Simulation summary

CsKTiF6 [P312] by r²SCAN → volume 21.7 A^3/atom
La2Zn2AsSbO2 [P4mm, no. 99] by DFT-LDA (remark: doubtful: the gap is so narrow that the bands may be crossed or inverted) → calculated minimum vertical band gap 0.038 eV